Crystal	Space group	Method	Integrated molar absorption coefficient of the strongest IR line [km/mol per formula unit]	Total integrated infrared absorption intensity per unit volume [km/mol per Å³]	Fraction of the total IR intensity in the strongest line [%]	Frequency of the highest optical mode at q = 0 neglecting LO–TO splitting [cm^-1]
KSr2Nb3O10 (potassium strontium niobium oxide)	Cmcm	r2SCAN meta-GGA	2830	100.70	12	945